Calculated properties

According to r²SCAN+rVV10//rev-vdW-DF2, the reaction Rh(acac)(CO)2* + O* → Rh(CO)2* + CH3C(O)2CHC(CH3)O* on Rh(211) precovered with 7.9 O per nm² (1.78 nm² cell, acac: acetylacetonate) (remark: the same calculation in rev-vdW-DF2 missed its lab check on clean surfaces' barriers; the surface itself rearranges; the layer rearranges into a higher form than its reference, and a lower one may exist; the barrier may be too low, as DFT didn't follow the whole path; DFT didn't follow the whole path; the slab's lower magnetic state isn't used) has an E_TS − E_IS, with the reactants adsorbed separately as the initial state of 1.04 eV.
At the r²SCAN+rVV10//rev-vdW-DF2 level, the reaction Al(N(CH3)2)* + H* → Al* + HN(CH3)2* on Al-terminated D023-ZrAl3(110) (remark: the same calculation in rev-vdW-DF2 missed its lab check; the saddle is only one stage's, and another may be higher; DFT didn't follow the whole path) shows an E_TS − E_IS, with the reactants adsorbed separately as the initial state of 1.78 eV.
According to RPBE//rev-vdW-DF2, the step in which surface-bound Al(CH3CH(CH2)CH3)2 and RuF5 react to leave Al(CH3CH(CH2)CH3)2F and RuF4 bound to the (110) face of RuAl terminated by aluminum and ruthenium (remark: a lower minimum lies just before the saddle) has an E_TS − E_IS, with the reactants adsorbed separately as the initial state of 0.26 eV.
According to optB88-vdW//rev-vdW-DF2, the ALD surface step MoF6* + B* → MoF5* + BF* on Mo(321) with 16.2 nm⁻² of preadsorbed B (supercell area of 1.11 nm²) (remark: the same calculation in rev-vdW-DF2 missed its lab check on clean surfaces' barriers; the search may have missed a lower arrangement of the layer) has an E_TS − E_IS, with the reactants adsorbed separately as the initial state of 1.23 eV.
According to RPBE//rev-vdW-DF2, conversion of surface-bound cyclo[CCCH2CH2CCH(O)CH2CH2] to cyclo[CCCH2CH2CH(O)CCH2CH] by O adatoms, with OH* as co-product, on Ir(100) has an E_TS − E_IS, with the reactants adsorbed separately as the initial state of 1.78 eV.
At the r²SCAN+rVV10//rev-vdW-DF2 level, CHCHCHCHCO* + O* -> CCHCHCHCO* + OH* on Pt (111) (remark: the same calculation in rev-vdW-DF2 missed its lab check) shows an E_TS − E_IS, with the reactants adsorbed separately as the initial state of 1.59 eV.
At the r²SCAN+rVV10//rev-vdW-DF2 level, the surface step Ru(acac)3* + O* → Ru(acac)2* + CH3C(O)2CHC(CH3)O* on the ruthenium (10-11) surface (acac: acetylacetonate) (remark: the same calculation in rev-vdW-DF2 missed its lab check; close to its periodic image, so may depend on the cell's size; the saddle is only one stage's, and another may be higher; the barrier may be far too high, as the path may not begin at the reactant's lowest pose; DFT didn't follow the whole path) shows an E_TS − E_IS, with the reactants adsorbed separately as the initial state of 2.13 eV.
At the RPBE//rev-vdW-DF2 level, the reaction H2* + Cl* → HCl* + H* on Si-terminated HfSi(210) (axes b < c < a) (remark: freeing the products takes more than this barrier; a reactant or product has no intact minimum) shows an E_TS − E_IS, with the reactants adsorbed separately as the initial state of 1.55 eV.
According to optB88-vdW//rev-vdW-DF2, the reaction TiCpCl3* + SiI3* → TiCpCl2* + SiClI3* on Si/Ti-terminated C54-TiSi2(131) (axes a < b < c) (remark: the same calculation in rev-vdW-DF2 missed its lab check; only an estimate, as no saddle converged; a reactant or product has no intact minimum) has an E_TS − E_IS, with the reactants adsorbed separately as the initial state of 1.64 eV.
According to rev-vdW-DF2, the reaction H2* + Br* → HBr* + H* on Si-terminated ZrSi2(021) (axes c < a < b) (remark: this method missed its lab check) has an E_TS − E_IS, with the reactants adsorbed separately as the initial state of 1.37 eV.
According to RPBE//rev-vdW-DF2, conversion of surface-bound cyclo[CH(O)CHCHCHCHCH] to cyclo[CCHCH(O)CHCHCH] by O adatoms, with OH* as co-product, on W(110) has an E_TS − E_IS, with the reactants adsorbed separately as the initial state of 1.62 eV.
At the RPBE//rev-vdW-DF2 level, the reaction Hf(CH3O)(MeCp)2(CH3)(NH2)* + H* → Hf(CH3O)(MeCp)2(NH2)* + CH4* on Hf/N-terminated HfN(100) (remark: a lower path, on which other bonds change too, may exist; further bonds break past the saddle) shows an E_TS − E_IS, with the reactants adsorbed separately as the initial state of 1.69 eV.